| Formula | Space group | Method | Volume [Å³ per atom] |
|---|---|---|---|
| La₃Co₂Ta₂O₁₂ | P1, no. 1 | DFT (PBE) | 13.2 |